DFT (r2SCAN) gives MnP-type NiGe (210) (spin-paired calculation) a work function of 4.97 eV.